Computed values

MACE-MPA-0 (machine-learned potential) predicts that vanadium at the Mo position in Chevrel-phase Mo$_{3}$S$_{4}$ (on 1 of 12 sublattice sites) has a substitution energy of -0.5 eV.